Simulation summary

Compound	Case	Functional	Remark	Result
β-Si₃N₄(0001) terminated with 6.0 NH₂/nm² and 6.0 NH/nm²	etch step (*N)2(*NH)Si(NH2) + HF(g) → (*N)2(*NH)SiF + NH3(g) (HF replacing NH2, with a neighbouring group of the surface as the proton's relay), 1.50 nm² surface cell	HSE06-D3(BJ)//r2SCAN+rVV10	r2SCAN+rVV10 missed its lab check on barriers; a higher saddle may lie on the way; the saddle covers only a later part of the step; the saddle covers only part of the step	reverse barrier height referenced to the adsorbed products 2.23 eV
gas-phase reaction TaO(OiPr)3 → TaO(OiPr)2 + OiPr	-	CCSD(T)//PBE0-D3(BJ)	not checked against measurements	bond strength as the dissociation enthalpy at T = 298 K 500.2 kJ/mol
the product complex of the gas-phase reaction Ru(cyclo[CHCHCHCHN])(EtCp) + SiH(NH2)3 → RuH(EtCp) + Si(NH2)3(cyclo[NCHCHCHCH])	singlet; second reactant: a molecular model of a hydride on nitride; surface modeled: silicon nitride	PW6B95-D3(BJ)//ωB97X-D3(BJ)	not checked against measurements	enthalpy relative to the separated reactants at 298 K 35.0 kJ/mol
Ni3Sn-type LaAl₃	crystal structure from r2SCAN	DFT-r2SCAN	-	average carrier speed at the Fermi level 6.03 ×10⁵ m/s